1. Si(001)-2x1:H containing one surface Ge atom, placed at the closest like site that is not a bonded neighbour of the reaction site, reaction H* + H* → H2(g) (recombinative desorption) at the two atoms of one dimer (Si-H and Si-H), A = 2.36 nm² per surface cell: transition-state theory on HSE06-D3(BJ)//r2SCAN+rVV10 with a CCSD(T) cluster correction (remark: r2SCAN+rVV10 missed its lab check on barriers) log10 of the rate coefficient for crossing the barrier, in s⁻¹, at 400 °C -7.6, log10 of the rate coefficient for crossing the barrier, in s⁻¹, at 600 °C -2.8, log10 of the rate coefficient for crossing the barrier, in s⁻¹, at 800 °C 0.2, log10 of the rate coefficient for crossing the barrier, in s⁻¹, at 1000 °C 2.3
2. Cl/Si(001)-(2×1), Cl-covered everywhere but the reaction site, reaction Si2H6(g) → Si2H5* + H* (dissociative adsorption) at the two atoms of one dimer (bare Si and bare Si), A = 2.36 nm² per surface cell: transition-state theory on rev-vdW-DF2//r2SCAN+rVV10 (remark: r2SCAN+rVV10 missed its lab check on barriers) log10 k (s⁻¹) for barrier crossing from the adsorbed state, 800 °C 11.0, log10 k (s⁻¹) for barrier crossing from the adsorbed state, 1000 °C 11.2
3. OH-covered a-SiO2 with 4.1 OH nm⁻², reaction O-H* + O-AlCl2* → (O)2AlCl* + HCl (later ligand exchange; following O-H* + AlCl3 → O-AlCl2* + HCl; the grafted Al is bonded to one O and one OH of the surface), A = 1.45 nm² per surface cell: transition-state theory on HSE06-D3(BJ)//r2SCAN+rVV10 (remark: r2SCAN+rVV10 missed its lab check on barriers; one patch of a glass that a learned potential made; the products lie above the transition state) log10 of the rate coefficient for crossing the barrier, in s⁻¹, at 100 °C -4.2, log10 of the rate coefficient for crossing the barrier, in s⁻¹, at 200 °C -0.5, log10 of the rate coefficient for crossing the barrier, in s⁻¹, at 300 °C 1.9, log10 of the rate coefficient for crossing the barrier, in s⁻¹, at 400 °C 3.6
4. (110) face of rutile SnO2 without adsorbates, ligand transfer O* + Hhfac → O-H* + hfac*, which hands hfac to a top Sn atom (originally bonded to 5 O), surface area of 1.29 nm² per cell: transition-state theory on rev-vdW-DF2//r2SCAN+rVV10 (remark: not checked against measurements; a lower path may exist; sensitive to the slab's thickness) log10 k (k in s⁻¹) at 150 °C, starting from the adsorbed state 10.7, log10 k (k in s⁻¹) at 250 °C, starting from the adsorbed state 11.2, log10 k (k in s⁻¹) at 350 °C, starting from the adsorbed state 11.5
5. Rh(111) with its terrace covered by 1.0 Cl per nm², etch step *Rh + *Cl → RhCl(g) (the Rh is an adatom, and takes Cl from the terrace), surface area of 0.99 nm² per cell: transition-state theory on rev-vdW-DF2//r2SCAN+rVV10 (remark: not checked against measurements; its electronic state is in doubt; r2SCAN+rVV10's magnetism here may be an artefact; the products lie above the transition state) log10 of the rate coefficient for barrier crossing in s⁻¹ at 25 °C 8.9, log10 of the rate coefficient for barrier crossing in s⁻¹ at 250 °C 10.7, log10 of the rate coefficient for barrier crossing in s⁻¹ at 600 °C 11.6
6. (0001) surface of β-Si3N4 terminated by OH (6.0 nm⁻²) and NH (6.0 nm⁻²), etch step (*N)2(*NH)SiF + HF(g) + HF(g) → (*N)2SiF2···*NH2 + HF(g) (HF adding across the Si-N back bond (to *NH), with a second HF as the proton's relay), simulation cell of 1.50 nm²: transition-state theory on r2SCAN+rVV10 (remark: this method missed its lab check on barriers; a higher saddle may lie on the way; the products lie above the transition state; the surface is metastable, as it has a lower form) log₁₀ of the surface reaction rate constant k (s⁻¹) from the adsorbed state at 25 °C -0.1, log₁₀ of the surface reaction rate constant k (s⁻¹) from the adsorbed state at 250 °C 4.8, log₁₀ of the surface reaction rate constant k (s⁻¹) from the adsorbed state at 600 °C 7.4
7. otherwise clean silicon (001)-2×1 surface with one carbon atom just beneath the site, reaction H* + H* → H2(g) (recombinative desorption) at the two atoms of one dimer (Si-H and Si-H), A = 2.36 nm² per surface cell: transition-state theory on r2SCAN+rVV10 (remark: this method missed its lab check on barriers; a lower path may exist) log10 of the rate coefficient for crossing the barrier, in s⁻¹, at 400 °C -5.6, log10 of the rate coefficient for crossing the barrier, in s⁻¹, at 600 °C -1.2, log10 of the rate coefficient for crossing the barrier, in s⁻¹, at 800 °C 1.5, log10 of the rate coefficient for crossing the barrier, in s⁻¹, at 1000 °C 3.4
8. Ru(0001) clean surface, reaction NMe2* + H* → HNMe2 (ligand's removal by adsorbed hydrogen; following HNMe2 → NMe2* + H*), A = 1.01 nm² per surface cell: transition-state theory on r2SCAN+rVV10 (remark: not checked against measurements; the products lie above the transition state) log10 of the rate coefficient for crossing the barrier, in s⁻¹, at 100 °C -5.7, log10 of the rate coefficient for crossing the barrier, in s⁻¹, at 200 °C -1.5, log10 of the rate coefficient for crossing the barrier, in s⁻¹, at 300 °C 1.2, log10 of the rate coefficient for crossing the barrier, in s⁻¹, at 400 °C 3.2
9. H-terminated Si0.75Ge0.25(001)-(2×1) apart from the reaction site, pseudomorphically strained to Si (−1.0%), reaction Si2H6(g) → SiH3* + SiH3* (dissociative adsorption) at the two atoms of one dimer (bare Ge and bare Ge), A = 2.36 nm² per surface cell: transition-state theory on r2SCAN+rVV10 (remark: this method missed its lab check on barriers; one random arrangement of the alloy) log10 k (s⁻¹) for barrier crossing from the adsorbed state, 800 °C 9.9, log10 k (s⁻¹) for barrier crossing from the adsorbed state, 1000 °C 10.2
10. amorphous InGaZnO4 with 6.9 OH per nm², reaction O-H* + Si2Cl6 → O-Si(SiCl3)Cl2* + HCl (first ligand exchange; SiCl3 = trichlorosilyl), 1.16 nm² cell: transition-state theory on rev-vdW-DF2//r2SCAN+rVV10 (remark: r2SCAN+rVV10 missed its lab check on barriers; a barrierless path may exist; a more strongly bound state lies off this path; one patch of a glass that a learned potential made; the products lie above the transition state) log10 k (s⁻¹) for barrier crossing from the adsorbed state, 100 °C 9.3, log10 k (s⁻¹) for barrier crossing from the adsorbed state, 200 °C 10.0, log10 k (s⁻¹) for barrier crossing from the adsorbed state, 300 °C 10.5, log10 k (s⁻¹) for barrier crossing from the adsorbed state, 400 °C 10.8
11. H-covered silicon (001) surface with 2×1 periodicity, apart from the reaction site, containing one P atom in the nearest like top-layer site not bonded to the reaction site, reaction Cl* + H* → HCl(g) (recombinative desorption) at neighbouring atoms of two dimers in one row (Si-Cl and Si-H), H-free P, 2.36 nm² cell: transition-state theory on r2SCAN+rVV10 (remark: this method missed its lab check on barriers; a lower path may exist; the products lie above the transition state) log10 of the rate coefficient for crossing the barrier, in s⁻¹, at 400 °C -8.1, log10 of the rate coefficient for crossing the barrier, in s⁻¹, at 600 °C -3.0, log10 of the rate coefficient for crossing the barrier, in s⁻¹, at 800 °C 0.1, log10 of the rate coefficient for crossing the barrier, in s⁻¹, at 1000 °C 2.3